Within DFT-PBEsol, MnIrZn4 (space group C2/m) (+1.5% uniaxial strain along [100]) is found to have an average DOS within approximately ±0.4 eV of the Fermi level of 0.360 states/eV per atom, a max. atomic spin moment ms of 3.519 μ_B, an E_strained − E_unstrained of 1.651 meV/atom and a uniaxial stress (tension positive) of 2.613 GPa.
Within DFT (LDA), NaSr3Ta2O9 (space group P-3m1, #164) is found to have an average DOS within approximately ±0.4 eV of the Fermi level of 0.540 states/eV per atom.
Sc3In3Sb2Te4 (space group P-1, #2) was studied in DFT-PBEsol, where its average DOS within approximately ±0.4 eV of the Fermi level equals 0.348 states/eV per atom.
Within DFT-r2SCAN, Ca3SnNb2O9 (space group P-3m1) is found to have an average DOS within approximately ±0.4 eV of the Fermi level of 0.268 states/eV per atom.
Within DFT (LDA), Sc6Zn5Al (space group Cmmm, #65) is found to have an average DOS within approximately ±0.4 eV of the Fermi level of 0.792 states/eV per atom.
Nb2Sn3Te10 (space group C2/m, #12) was studied in optB88-vdW, where its average DOS within approximately ±0.4 eV of the Fermi level equals 0.531 states/eV per atom.
IrNi3Ag6Al2 (space group P3m1, #156) was studied in DFT-PBEsol, where its average DOS within approximately ±0.4 eV of the Fermi level equals 0.624 states/eV per atom.
Within rVV10, Al2In4N3As3 (space group Amm2, #38) is found to have an average DOS within approximately ±0.4 eV of the Fermi level of 0.218 states/eV per atom.